DFT results

r2SCAN run on GaAs (F-43m) with Ge on 3.12% of the Ga sites (6.9×10²⁰ cm⁻³), periodic array of neutral dopants, at the undoped r2SCAN lattice (remark: rough, as the carriers share unlike valleys) finished: mean lattice strain Δa/a on cell relaxation = 0.194 %, doping-induced linear strain coefficient β (ε = βN) = 2.83 Å^3
r2SCAN run on Ni-doped Σ7 (321)[-111] symmetric tilt grain boundary in bcc W, optimal segregation site, A = 0.94 nm² per solute atom finished: distance from the Ni solute to the nearest W atom = 2.49 Å, Bader charge of the nickel solute = -0.54 e, Voronoi volume VV of solute Ni = 15.1 Å^3
ωB97X-D3(BJ) run on gaseous Zr(NMe2)(OH)3, name: (dimethylamido)trihydroxozirconium finished: Zr partial atomic charge (Hirshfeld) = 0.82 e, q_Hirshfeld(NMe2) = -0.14 e, Hirshfeld (stockholder) charge on each hydroxo group = -0.23 e
HSE06 run on monoclinic HfO2 (P21/c), Mo_i defect, M_tot = 2 μ_B at q = +4, M_tot = 1 μ_B at q = +3 (remark: the spin is unsure; an unsure charge correction; the host also self-traps holes; such values missed their lab check) finished: luminescence band width at 0 K for capture of a hole by the defect with charge +3 = 0.49 eV
r2SCAN on HSE06 geometries run on wurtzite ZnO, Va_O–N_O pair, charge +2, spin 1/2, about Cs symmetry, nucleus: O with 4 Zn at 1.89 to 2.00 Å, 3.2 Å from the atom with the most spin, mean of 2 alike finished: ¹⁷O quadrupole coupling constant = -1.11 MHz, net unpaired spin inside the atomic Voronoi polyhedron = 0.009 electrons
RPBE//rev-vdW-DF2 run on Me-amd adsorbed on Ni/Si-terminated NiSi(010) (axes b < a < c), Me-amd: N,N'-dimethylacetamidinate (remark: the same calculation in rev-vdW-DF2 missed its lab check) finished: energy of formation from CH4(g), NH3(g) and H2(g) = 4.25 eV
HSE06 (partly with r2SCAN force constants) + T-matrix and Boltzmann transport run on α-Al2O3, W_Al defect, 1×10^20 uncharged defects per cm³, each with 3 unpaired electrons, mean over directions (remark: the same calculation in r2SCAN missed its lab check; leaves out scattering by the defect's spin or reorientation; may not be converged in the phonon mesh) finished: lattice thermal conductivity κL at 300 K in the mass-only approximation for defect scattering = 26.6 W/mK, κL (300 K, defect IFC perturbation only) = 33.5 W/mK
HSE06 run on diamond cubic Si, Cr_i–C_Si pair, charge 0, spin 2, about Cs symmetry, nucleus: C with 3 Si at 1.91 to 1.94 Å and 1 Cr at 2.08 Å, part of the defect, 2.08 Å from the atom with the most spin (remark: rough, as it's sensitive to the k-mesh) finished: carbon-13 contact hyperfine coupling = -15.5 MHz, dipolar part of the ¹³C hyperfine interaction, (A∥ − A_iso)/2 = -2.32 MHz
r2SCAN run on amorphous InGaZnO4, Zn atom (bonded to 4 O; 2.71 Å from the defect) at interstitial H (charge +1; as a hydroxyl; nearest metals In at 2.6 Å, Ga at 2.7 Å, Zn at 2.7 Å, Zn at 2.8 Å and Ga at 3.0 Å) (remark: such values missed their lab check; a learned potential made the glass) finished: zinc-67 quadrupolar coupling C_Q = 27.2 MHz, ηQ = 0.56
r2SCAN+rVV10 run on bare Mo(110), bis(ethylbenzene)molybdenum adsorbed on a full inhibitor layer of trimethoxy(propyl)silane (bound by Si(nPr)(OMe)3 → SiC5H13O2* + CH2O* + ½ H2; 2.0 per nm²), less one molecule per cell,, 1.54 nm² cell finished: minimum interatomic distance between C of the adsorbed molecule and Mo of the substrate surface = 2.27 Å, vertical position of the precursor's Mo atom relative to the topmost non-hydrogen atom of the unperturbed layer, positive above = -1.1 Å, total Bader charge of the adsorbed molecule = -0.60 e
PBEsol run on a 2-atom Rh cluster on bare Si0.5Ge0.5(100), with buckled dimers (p(2×2)), lowest form found, including any reaction with the surface (remark: the same calculation in r2SCAN+rVV10 missed its lab check; an atom lies within the surface; includes the cost of raising sunken adatoms to the surface; it reacts with the surface, and a lower structure may well be missing) finished: cluster binding energy per atom vs. separated adatoms on the surface (positive = bound) = -0.04 eV
PBE0-D3(BJ)/SMD//B3LYP-D4 run on silicon nitride wet-etch step in which aqueous F⁻ with NH4⁺ breaks the Si-N bond of the model cluster Si(NH2)3-NHSiH3, 1 M pre-complexed etchant, +3 explicit H2O, associative route (remark: this method missed its lab check; in ωB97M-V/SMD it lies below a neighboring minimum, so is no barrier from that side) finished: G_rel of the 3rd TS (Si-N bond-breaking step, T = 25 °C, zero at isolated reactants) = 24.4 kJ/mol
HSE06 run on beta-Si3N4, Pt_i defect, M_tot = 0 μ_B at q = +2, M_tot = 1 μ_B at q = +1 (remark: the spin is unsure) finished: generalized coordinate change ΔQ, charge states +2/+1 = 1.65 amu^½ Å, largest single-atom relaxation between charge states +2 and +1 = 0.18 Å
RPBE on r2SCAN geometries run on TiSi2 (Fddd), Mo migration by the interstitial mechanism, axes a < b < c (remark: not checked against measurements) finished: migration barrier in all three dimensions = 1.17 eV, E_sol of Mo at the highest saddle point (μ_Mo = E_bulk) = 3.85 eV, energy of the true interstitial relative to the lowest-energy configuration, in which it occupies a host site = 0.17 eV, interstitial migration energy Em along a path that never takes a substitutional site = 1.01 eV
RPBE//rev-vdW-DF2 run on reaction Ni(EtCp)2* + H* → Ni(EtCp)* + EtCpH* on Si-terminated NiSi2(111), EtCpH: 1-ethylcyclopentadiene (remark: this method puts whole depositions too far uphill) finished: surface reaction energy ΔE, each adsorbate in its own cell = -1.48 eV
optB88-vdW//rev-vdW-DF2 run on CH3CH adsorbed on tetragonal MoSi2(110) with mixed Mo/Si termination (remark: the same calculation in rev-vdW-DF2 missed its lab check) finished: formation energy relative to CH4(g) and H2(g) = 1.20 eV